Crystal, Case, Theory, Remark, ¹⁷O quadrupolar coupling constant C_Q [MHz]
low-density a-InGaZnO4 (ρ = 4.75 g/cm³), "O atom (bonded to 1 In and 2 Ga; 3.48 Å from the defect) at interstitial H (charge -1; as a hydroxyl; nearest metals Ga at 2.4 Å, In at 2.5 Å, In at 2.6 Å, In at 2.8 Å and Ga at 3.0 Å)", LAK on r2SCAN geometries, "such values missed their lab check; a learned potential made the glass; it may ionize in a larger cell; metals trap two of the electrons, and in HSE06 such forms are almost never as stable as charge +1", 3.97